DFT results

Al(CH3)3 adsorbed on Al/Rh-terminated RhAl(110) precovered with 15.8 Al per nm², 1.01 nm² cell / RPBE//rev-vdW-DF2 (remark: the same calculation in rev-vdW-DF2 missed its lab check on clean surfaces) / energy of adsorption (negative = exothermic): -0.26 eV / shift in adsorption energy vs. the clean surface (positive if weaker): 0.16 eV
amorphous indium gallium zinc oxide with an atomic ratio of In:Ga:Zn = 3:1:1, In atom (with a share of the trapped electrons; neighbours O at 2.16, 2.18, 2.31 and 2.57 Å; nearest metal Zn at 2.68 Å; 2.62 Å from the defect) at an O vacancy holding one H (charge -1; as H on metal; the missing O was bonded to 2 In and 2 Zn; nearest metals Zn at 1.8 Å, Zn at 1.9 Å, In at 2.1 Å, In at 2.6 Å and Zn at 3.7 Å) / DFT (r2SCAN) (remark: not checked against measurements; a learned potential made the glass; it may ionize in a larger cell; metals trap two of the electrons, and in HSE06 such forms are almost never as stable as charge +1; without the cell's charged background, about 0.2 eV higher per unit of positive charge; with the core hole its sign may differ) / In 1s binding energy shift in the initial-state approximation, relative to the In mean in the pristine film: 0.17 eV / initial-state In 1s core-level binding energy shift relative to the same atom in the defect-free structure: 0.27 eV